- V6NiIr [Pm-3, cubic]: r2SCAN G 113 GPa, Young's modulus E 292 GPa, Poisson's ratio 0.29, crystal density 8.90 g/cm3, inverse volume compressibility 235 GPa, universal elastic anisotropy (A_U) 0.21
- PuGe2 [I41/amd, tetragonal]: r2SCAN G 30.8 GPa, Young's modulus E 80.2 GPa, Poisson's ratio 0.30, crystal density 9.86 g/cm3, inverse volume compressibility 66.7 GPa, universal elastic anisotropy (A_U) 0.57; vs expt.: density 10.98 g/cm³ (ThSi2 type, X-ray)